TaC(001)/monoclinic HfO2(001)/TaC(001), Ta atom (bonded to 5 C at 2.14 to 2.33 Å; 2.2 Å from the defect's centre; in the electrode's outer plane) at an O vacancy (2.1 Å into the monoclinic HfO2(001) from the electrode's outer plane) in a stack by PBEsol ΔSCF on r2SCAN geometries (remark: atoms' shifts narrowly missed their lab check; one small model of the interface; the stack has a lower, rebuilt form; atoms move off their sites) => Ta 4f XPS binding energy difference (solid vs. Fermi level minus gas-phase TaF5 vs. vacuum level) -11.76 eV, ΔBE of Ta 4f (reference: mean line inside the electrode, defect absent) -0.16 eV, initial-state component of the Ta 4f binding-energy shift, referenced to the average peak position inside the electrode in the defect-free structure -0.17 eV, total minus initial-state Ta 4f core-level shift, both measured from the mean line inside the electrode in the defect-free model 0.01 eV